First-principles data

With r2SCAN meta-GGA, we obtain for the As_Ga–Si_Ga pair in cubic GaAs (charge +1) a Bader charge of As (one atom 1.4 Å from the defect's centre) of -0.77 e, a Bader charge of As (one atom 2.1 Å from the defect's centre) of 0.21 e, a Bader charge of As (mean over 2 atoms 3.1 Å from the defect's centre) of -0.75 e, a Bader charge of As (mean over 2 atoms 3.3 Å from the defect's centre) of -0.53 e, a Bader charge of Ga (mean over 2 atoms 3.5 Å from the defect's centre) of 0.67 e and a Bader charge of As (one atom 4.3 Å from the defect's centre) of -0.76 e.

With r2SCAN meta-GGA, we obtain for the Te_As–V_In pair in CuAu-type In₀.₅Ga₀.₅As (In and Ga in alternate (001) planes (the real alloy is mostly random), charge -2, atom: As with 2 Ga at 2.45 to 2.46 Å and 1 In at 2.61 Å, 2.2 Å from the defect) a Bader charge of As (ground state) of -0.53 e and a change in the Bader charge of As (from the perfect crystal) of 0.16 e.